Sc3NbN4 (space group P63/mmc, #194) was studied in DFT-r2SCAN, where its mean atomic volume equals 11.2 Å³ per atom.
Within DFT-r2SCAN, a (1 1 1)-oriented surface of NbMnAs (space group Pnma, #62) is found to have an E_surf of 1.60 J/m^2.